Simulation summary

formula  symmetry  functional  incompressibility [GPa]
ZrMoP4  Cm  r2SCAN  148
Be2(BO3)F  R32  PBE  122
CoBe4Al  F-43m  PBE  153
Ag2AuGaF6  P21/c  r²SCAN+rVV10  50